First-principles data

An O atom (bonded to 1 H at 0.98 Å, 1 Zn at 1.97 Å and 1 In at 2.14 Å; bonded to the added H; 1.7 Å into the amorphous In3GaZn2O8 from the interface) at an O vacancy with added 2 H (charge +2; 2.0 Å into the amorphous In3GaZn2O8 from the interface) in a stack of amorphous Al2O3 film on amorphous In3GaZn2O8 was studied in r²SCAN ΔSCF on HSE06 geometries (remark: atoms' shifts narrowly missed their lab check; one small model of the interface; includes a wider rearrangement of the stack; the passivant doesn't stay bonded at the defect), where its O 1s core-level shift relative to the same atom in the defect-free structure equals 1.89 eV.
An O atom (neighbours Ga at 2.02 Å (which has 5 O), In at 2.07 Å (5 O), In at 2.11 Å (5 O), Ga at 2.20 Å (5 O); 2.73 Å from the defect) at an O vacancy (charge 0; the missing O was bonded to 2 In and 2 Ga; nearest metals Ga at 1.5 Å, In at 1.9 Å, In at 2.3 Å, Ga at 2.5 Å and Ga at 3.4 Å) in amorphous In-Ga oxide (In:Ga = 1:2) was studied in LAK ΔSCF on r²SCAN geometries (remark: not checked against measurements; a learned potential made the glass), where its oxygen 1s core-level binding energy minus its mean value in the film without defects equals -0.49 eV.